DFT results

Formula & Case & Functional & Remark & Adsorbate binding energy E$_b$ (more negative = stronger binding) [eV] \\
\hline
RuCpEt(CO)2 adsorbed on dried amorphous SiO2, with strained, exposed Si and 1.4 free OH per nm² & coverage 0.69 per nm², intact & rev-vdW-DF2//r2SCAN+rVV10 & the same calculation in r2SCAN+rVV10 missed its lab check; one small patch, and a learned potential made the glass; the surface is metastable, as it has a lower form & -0.78 \\